Interstitial S in As2SeS2 in P21/c was studied in the study of a defect in HSE06 (with r²SCAN+rVV10's lattice and size correction), where its donor level below the CBM (HSE06) equals 1.77 eV and its HSE06 trap depth of the deepest defect level, relative to the nearest band edge equals 0.07 eV.